Calculated properties

Formula  Symmetry  Theory  Result  measured
AgMg2AlSe4  I-42m  DFT-HSE06  calculated minimum direct band gap 2.95 eV  -
HgCdTe2  R3m  DFT-HSE06  calculated minimum direct band gap 0.59 eV; calculated band gap including spin-orbit coupling 0.29 eV  -
Rh(NO2)3  R3  DFT-HSE06  calculated minimum direct band gap 3.83 eV  -
Y3Ni3Fe2O12  Ia-3d  r2SCAN+U  calculated minimum direct band gap 0.62 eV  -
YBiIrSe5  C2/m  r2SCAN+rVV10  calculated minimum direct band gap 0.38 eV  -
Sc4AlN5  Pmn2_1  DFT-r2SCAN  calculated minimum direct band gap 0.39 eV  -
CrSi4O11  P1  r2SCAN+U+rVV10  calculated minimum direct band gap 1.54 eV  -
CsBe(SO4)F  P2_13  HSEsol  calculated minimum direct band gap 8.28 eV; density 3.48 g cm⁻³; formation energy ΔEcp relative to the most competing phases -37 meV/atom  -
YIrS3  Pnma  DFT-r2SCAN  calculated minimum direct band gap 1.37 eV  -
TaMoO4  I4_1md  DFT-HSE06  calculated minimum direct band gap 1.76 eV; density 7.98 g cm⁻³; formation energy ΔEcp relative to the most competing phases 9 meV/atom  -
dimolybdenum trioxide (Mo2O3)  R-3c  r2SCAN+U  calculated minimum direct band gap 2.86 eV  -
LiYMo3O8  P3m1  DFT-HSE06  calculated minimum direct band gap 2.48 eV  -
Ag6O(SeO4)2  Fm-3m  DFT-HSE06  calculated minimum direct band gap 1.31 eV; density 6.06 g cm⁻³; formation energy ΔEcp relative to the most competing phases 40 meV/atom  -
spinel iron(II) orthogermanate  -  r2SCAN+U  calculated minimum direct band gap 1.65 eV  optical gap = 2.3 eV (spinel, single crystal, approximate, optical absorption edge)
zinc metaborate (ZnB2O4)  R-3  DFT-HSE06  calculated minimum direct band gap 7.14 eV; density 4.26 g cm⁻³; formation energy ΔEcp relative to the most competing phases 98 meV/atom  ZnB2O4 (phase not stated): density = 4.2 g/cm³ (single crystal)
ZnGaAlAs2S  Pmn2_1  DFT-HSE06  calculated minimum direct band gap 1.92 eV; density 4.34 g cm⁻³; formation energy ΔEcp relative to the most competing phases 6 meV/atom  -